Simulation summary

Calculations on [Fe(H3SiO4)2(H2O)4] in aqueous solution (octahedral, quintet, ligand bound by 2 O, protonated at O ×6; ligand, in any protonation state: silicate) with ωB97M-V/SMD//B3LYP-D4 with no outer waters yield an intrinsic atomic orbital charge on Fe of 1.41 e, a mean intrinsic atomic orbital charge per H3SiO4 ligand of -0.83 e, a mean intrinsic atomic orbital charge per water ligand of 0.06 e, an intrinsic atomic orbital charge on the most positive H of 0.430 e and a spin population on Fe of 3.77.